[DFT (r2SCAN)] Nb2VRh (space group P42/mmc): colour CIELAB (L*) = 85, colour CIELAB (a*) = 0.00, colour CIELAB (b*) = 1, colour CIELAB (C*) = 1
[DFT (r2SCAN)] Y5AuSe4 (space group I4/m): colour CIELAB (L*) = 70, colour CIELAB (a*) = -2, colour CIELAB (b*) = 15, colour CIELAB (C*) = 15
[DFT (r2SCAN)] MgRhAuIn (space group P4mm): colour CIELAB (L*) = 80, colour CIELAB (a*) = 4, colour CIELAB (b*) = 14, colour CIELAB (C*) = 14
[DFT (r2SCAN)] Mn4CoIrSi2 (space group P-4m2): colour CIELAB (L*) = 76, colour CIELAB (a*) = -1, colour CIELAB (b*) = -1, colour CIELAB (C*) = 1
[DFT (r2SCAN)] Ca2Pd6As3 (space group P-62m): colour CIELAB (L*) = 78, colour CIELAB (a*) = 0.00, colour CIELAB (b*) = -1, colour CIELAB (C*) = 1
[DFT (r2SCAN)] Cu2NiSn (space group Pmmn): colour CIELAB (L*) = 73, colour CIELAB (a*) = 7, colour CIELAB (b*) = -7, colour CIELAB (C*) = 10
[DFT (r2SCAN)] Ti2AuIn (space group P4/mmm): colour CIELAB (L*) = 74, colour CIELAB (a*) = -1, colour CIELAB (b*) = 2, colour CIELAB (C*) = 2
[DFT (r2SCAN)] Sc2Rh5ZnSi2 (space group P4/mbm): colour CIELAB (L*) = 79, colour CIELAB (a*) = 0.00, colour CIELAB (b*) = 9, colour CIELAB (C*) = 9
[DFT (r2SCAN)] Ba3Pt8Zn (space group R3m): colour CIELAB (L*) = 79, colour CIELAB (a*) = 0.00, colour CIELAB (b*) = 6, colour CIELAB (C*) = 6
[DFT (r2SCAN)] Li2LaTa2O7 (space group I4/mmm): colour CIELAB (L*) = 33, colour CIELAB (a*) = 8, colour CIELAB (b*) = 3, colour CIELAB (C*) = 8
[DFT (r2SCAN)] LaRuIrP2 (space group I-4m2): colour CIELAB (L*) = 73, colour CIELAB (a*) = 2, colour CIELAB (b*) = 1, colour CIELAB (C*) = 2
[DFT (r2SCAN)] Zr2CuGe2 (space group C2/m): colour CIELAB (L*) = 76, colour CIELAB (a*) = 0.00, colour CIELAB (b*) = 3, colour CIELAB (C*) = 3
[DFT (r2SCAN)] MgIn2Sn3 (space group Cmmm): colour CIELAB (L*) = 92, colour CIELAB (a*) = 0.00, colour CIELAB (b*) = 1, colour CIELAB (C*) = 1
[DFT (r2SCAN)] Mg3Cu13 (space group P4mm): colour CIELAB (L*) = 88, colour CIELAB (a*) = 2, colour CIELAB (b*) = 22, colour CIELAB (C*) = 22
[DFT (r2SCAN)] ZrAuSn2 (space group P4/mmm): colour CIELAB (L*) = 82, colour CIELAB (a*) = -3, colour CIELAB (b*) = 2, colour CIELAB (C*) = 4
[DFT (r2SCAN)] MgTi2Rh3 (space group P4/mmm): colour CIELAB (L*) = 74, colour CIELAB (a*) = 2, colour CIELAB (b*) = -2, colour CIELAB (C*) = 3
[DFT (r2SCAN)] MnCoAl5 (space group P4/mmm): colour CIELAB (L*) = 77, colour CIELAB (a*) = 3, colour CIELAB (b*) = 1, colour CIELAB (C*) = 3
[DFT (r2SCAN)] Mn2CoSi (space group Pmmm): colour CIELAB (L*) = 75, colour CIELAB (a*) = -1, colour CIELAB (b*) = 0.00, colour CIELAB (C*) = 1
[DFT (r2SCAN)] Sc2CuSe (space group Cmcm): colour CIELAB (L*) = 66, colour CIELAB (a*) = 8, colour CIELAB (b*) = 6, colour CIELAB (C*) = 10
[DFT (r2SCAN)] Nb5Rh4Au (space group P4/mmm): colour CIELAB (L*) = 83, colour CIELAB (a*) = -1, colour CIELAB (b*) = 4, colour CIELAB (C*) = 4
[DFT (r2SCAN)] MgNi3Si6 (space group R-3m): colour CIELAB (L*) = 73, colour CIELAB (a*) = -1, colour CIELAB (b*) = -2, colour CIELAB (C*) = 2
[DFT (r2SCAN)] YbZr2H7 (space group I4mm): colour CIELAB (L*) = 69, colour CIELAB (a*) = 3, colour CIELAB (b*) = 2, colour CIELAB (C*) = 3
[r2SCAN+rVV10] Ag2AsSe2S (space group Cmc21): colour CIELAB (L*) = 56, colour CIELAB (a*) = 0.00, colour CIELAB (b*) = -14, colour CIELAB (C*) = 14
[DFT (r2SCAN)] GaAl11 (space group P6/mmm): colour CIELAB (L*) = 98, colour CIELAB (a*) = 0.00, colour CIELAB (b*) = 0.00, colour CIELAB (C*) = 0.00
[DFT (r2SCAN)] La6NiSn2 (space group Fm-3m): colour CIELAB (L*) = 75, colour CIELAB (a*) = 7, colour CIELAB (b*) = 0.00, colour CIELAB (C*) = 7
[DFT (r2SCAN)] Ca2Pd3GeSi4 (space group P-4m2): colour CIELAB (L*) = 78, colour CIELAB (a*) = 1, colour CIELAB (b*) = 7, colour CIELAB (C*) = 7
[DFT (r2SCAN)] Rh2AgSn4 (space group R-3m): colour CIELAB (L*) = 77, colour CIELAB (a*) = 2, colour CIELAB (b*) = 0.00, colour CIELAB (C*) = 2
[DFT (r2SCAN)] CoRh3 (space group P63/mmc): colour CIELAB (L*) = 88, colour CIELAB (a*) = 2, colour CIELAB (b*) = 1, colour CIELAB (C*) = 2
[DFT (r2SCAN)] Ba2Pd5Si4 (space group Cmce): colour CIELAB (L*) = 72, colour CIELAB (a*) = 3, colour CIELAB (b*) = 9, colour CIELAB (C*) = 10
[DFT (r2SCAN)] WRh5Pt2 (space group I4/mmm): colour CIELAB (L*) = 88, colour CIELAB (a*) = -1, colour CIELAB (b*) = 2, colour CIELAB (C*) = 2
[DFT (r2SCAN)] Nb3Ga2N (space group P4132): colour CIELAB (L*) = 77, colour CIELAB (a*) = 2, colour CIELAB (b*) = 3, colour CIELAB (C*) = 3
[DFT (r2SCAN)] Chevrel phase InMo6Se8 (space group R-3): colour CIELAB (L*) = 70, colour CIELAB (a*) = 2, colour CIELAB (b*) = 0.00, colour CIELAB (C*) = 2